compound & space group & case & functional & result \\
\hline
rhombohedral Ta13C12Sb & #166 & - & r2SCAN & formation enthalpy -0.64 eV per atom \\
triclinic Al3Ga8Ca12Si12AsN36 & #1 & - & r2SCAN & formation enthalpy -1.22 eV per atom \\
orthorhombic Ag3SbS4 & #31 & - & HSE06 & magnetic moment per atom 0.00 Bohr magnetons per atom \\
CsTbTeCl2 & Pnma & - & r2SCAN+rVV10 & electron effective mass m* 0.76 m_0 \\
Zn2GeTe4 & P-3m1 & (0001) surface & r2SCAN+rVV10 & surface formation energy 0.14 J m⁻² \\
orthorhombic Ca2BN2H & #62 & gap: HSE06, wavelength: 589, thickness: 500 & r2SCAN with independent particles and HSE06's gap & spread of the absorption onset energy E_onset between polarisations 0.05 eV; α at λ = 589 nm 0.00 per μm; photovoltaic efficiency limit for an absorber thickness of 500 nm 0.0 %; electronic contribution to the relative permittivity at the independent-particle level 3.75; Abbe number Vd 24.8 \\
RbBe2Al7V2O18 & R-3m & - & HSE06 & calculated minimum direct band gap 4.84 eV \\
trigonal Al3CaRbSi5O16 & #143 & - & HSE06 & calculated bandgap 5.00 eV \\